Simulation summary

Compound, Space group, System, Theory, Remark, Result
zinc-blende BP, F-43m, "interstitial As, charge -1, no free-carrier scattering, 1e20 defects/cm³", HSE06 (partly with r²SCAN force constants) + T-matrix and Boltzmann transport, "the same calculation in r2SCAN missed its lab check on dopants that give free carriers; from a small supercell, whose images affect the defect strongly", mode-averaged phonon-defect scattering rate at ν = 1.5 THz 0.35 ns⁻¹; mode-averaged phonon-defect scattering rate at ν = 2 THz 1.3 ns⁻¹; mode-averaged phonon-defect scattering rate at ν = 3 THz 13 ns⁻¹; mode-averaged phonon-defect scattering rate at ν = 4 THz 250 ns⁻¹; mode-averaged phonon-defect scattering rate at ν = 6 THz 170 ns⁻¹; mode-averaged phonon-defect scattering rate at ν = 8 THz 150 ns⁻¹
Ti-doped polar orthorhombic HfO2 (Pca2₁) with Ti on 6.25% of cation sites, -, "(111) film at -1% biaxial strain, one quasi-random Hf30Ti2O64 cell, single domain, axis 1 the long one and 3 along the polarization as counted from fluorite", r²SCAN, not checked against measurements, elastic stiffness constant C44 96 GPa; elastic stiffness constant C55 94 GPa; elastic stiffness constant C66 139 GPa
Si(001) with an overlayer of SiO2 (model 2), -, Si atom (bonded to 3 O at 1.62 to 1.66 Å and 1 Si at 2.53 Å; 1.3 Å from the defect's centre; 2.2 Å into the amorphous SiO2 from the interface) at an O vacancy (charge 0; 2.5 Å into the amorphous SiO2 from the interface) in a stack, PBEsol ΔSCF on HSE06 geometries, atoms' shifts narrowly missed their lab check; one small model of the interface; the frozen core made Si's shifts 12% too large in test molecules, "defect-induced shift in the Si 2p binding energy of the same atom -0.52 eV; initial-state term of ΔEB(Si 2p) relative to the same atom in the defect-free model 0.00 eV; Si 2p ΔBE, final-state part (with defect minus without, same atom) -0.52 eV"
"nitrogen-doped polar orthorhombic ZrO2 (space group Pca2_1), N on 3.12% of anion sites, compensating V_O on 1.56% of O sites", -, "stress-free, Zr32O61N2 cell, lowest unconstrained path found for polarization reversal in 32 formula units", PBEsol, not checked against measurements; its saddle is one of uniform reversal, barrier height for polarization switching 29.9 meV per formula unit
cristobalite-like germanium(IV) selenide, I-42d, carbon incorporated on the selenium sublattice, HSE06, -, ZPL energy for hole capture by the -2 charge state 1.62 eV; E_rel (h⁺ capture at q = -2) 0.40 eV; average phonon energy ⟨ħω⟩ for hole trapping at a defect of charge -2 29 meV; lower-bound Huang-Rhys factor for capture of a hole by the defect with charge -2 13.5; classical activation energy for non-radiative capture of a hole by the defect with charge -2 0.94 eV; photoluminescence peak energy for radiative recombination of a valence-band hole with the defect in charge state -2 1.22 eV
free-standing (001) slab of nonpolar orthorhombic (Pbcn) Hf0.5Zr0.5O2 with 5 cation layers, -, "indexed on a 5.0 × 5.7 × 5.2 Å cell, Hf and Zr in alternate planes, bare", one-shot HSE06 on r²SCAN+rVV10 orbitals and geometries, not checked against measurements; the k-mesh can miss a band edge, "ionization energy averaged over both surfaces 7.56 eV; depth of the conduction band minimum below the vacuum level, averaged over both faces 2.40 eV; theoretical band-gap energy (counting any surface states) 5.2 eV"
clean (0001) surface of ruthenium, -, "reaction MoCl5 → MoCl4* + Cl*, 1.01 nm² cell", rev-vdW-DF2//r²SCAN+rVV10, r2SCAN+rVV10 missed its lab check on barriers, activation energy Ea referenced to the adsorbed state 0.15 eV; apparent activation energy relative to the separated reactants -5.08 eV
aqueous B–O bond breaking by the HF2⁻ ion in borosilicate glass modeled as the cluster [B(OH)F2-OSiH3]⁻, -, "3 further explicit waters, etchant at 1 mol/L, an alternative to the lowest path found, dissociative path", ωB97M-V/C-PCM//B3LYP-D4, this method missed its lab check; continuum solvation is poor at so high a charge, ΔG‡ at 25 °C (maximum rise in G from the reactants or any prior minimum) 106.4 kJ mol⁻¹